* cleavage of the Si–Ge bond by HF in water for the Si(GeH₃)₃-GeH₃ cluster model of SiGe, plus 3 explicit H2O, etchant conc. 1 M, proceeding associatively: r²SCAN-D4/SMD//B3LYP-D4 (remark: this method missed its lab check; the change with temperature is unreliable; rough, as its top isn't a saddle; ωB97M-V's barriers for Ge and SiGe are far above those from measured etch rates) log10 of the reaction rate per bond in 1/s from the Eyring equation at 80 °C with 1 M etchant -7.1
* wet chemical oxidation of the Si-Sn bond in SiGeSn (cluster model SiH₃-SnH₃) by aqueous H₂O₂, reactants plus 3 explicit H2O, etchant conc. 1 M, multistep oxidative route: PBE0-D3(BJ)/SMD//B3LYP-D4 (remark: this method missed its lab check; the change with temperature is unreliable) log10 of the reaction rate per bond in 1/s from the Eyring equation at 80 °C with 1 M etchant -4.6
* Si–O bond-breaking reaction with two HF in aqueous etching of SiO₂, modeled by the Si(OH)₃-OSi(OH)₃ cluster, associative reaction path, 1 M etchant as a preformed complex, 3 added explicit waters: r²SCAN-D4/SMD//B3LYP-D4 (remark: this method missed its lab check; the change with temperature is unreliable) log10 of the per-bond transition state theory rate in s⁻¹ at 80 °C with 1 M preformed etchant complex 4.7
* Si-C cleavage by HF₂⁻(aq) in SiF₃-CH₂SiH₃ (cluster model for SiC or SiCO), plus 3 explicit H2O, etchant conc. 1 M, proceeding associatively: PBE0-D3(BJ)/SMD//B3LYP-D4 (remark: this method missed its lab check; the change with temperature is unreliable) log10 of the reaction rate per bond in 1/s from the Eyring equation at 80 °C with 1 M etchant -5.1